DFT results

Task: estimate the PBEsol on HSE06 geometries result for the mean line of the regular Zn atoms inside the amorphous In3GaZn2O8 in a stack of all-amorphous HfO2-on-In3GaZn2O8 stack (remark: one small model of the interface).
Answer: 1σ site-to-site variation in initial-state ΔBE(Zn 2p) 0.28 eV